First-principles data

Within DFT-HSE06, F$_{2}$I$_{2}$K$_{2}$Pb (space group I4/mmm, No. 139) is found to have a calculated smallest direct band-gap energy E$_{g}$,dir of 3.92 eV. Within DFT-HSE06, caesium hexafluorobismuthate (CsBiF$_{6}$) (space group R$\bar{3}$, No. 148) is found to have a calculated smallest direct band-gap energy E$_{g}$,dir of 5.56 eV. Al$_{2}$Li$_{3}$Nb$_{3}$O$_{12}$ (space group R$\bar{3}$, No. 148) was studied in DFT-HSE06, where its calculated smallest direct band-gap energy E$_{g}$,dir equals 4.39 eV. Within DFT-HSE06, CaCl$_{5}$NbO (space group P1, No. 1) is found to have a calculated smallest direct band-gap energy E$_{g}$,dir of 3.27 eV. BaGe$_{3}$O$_{9}$Sn (space group P$\bar{6}$c2, No. 188) was studied in DFT-r2SCAN, where its calculated smallest direct band-gap energy E$_{g}$,dir equals 3.84 eV. CdKTe$_{3}$Y (space group P6$_{3}$mc, No. 186) was studied in r2SCAN+rVV10, where its calculated smallest direct band-gap energy E$_{g}$,dir equals 1.88 eV. Within DFT-HSE06, BiKRb$_{2}$F$_{6}$ (space group Fm$\bar{3}$m) is found to have a calculated smallest direct band-gap energy E$_{g}$,dir of 6.17 eV, a ρ of 4.03 g/cm^3 and a ΔE vs. competing phases of 42 meV atom⁻¹. BeCs$_{2}$H$_{4}$ (space group C2/m, No. 12) was studied in r2SCAN+rVV10, where its calculated smallest direct band-gap energy E$_{g}$,dir equals 4.22 eV.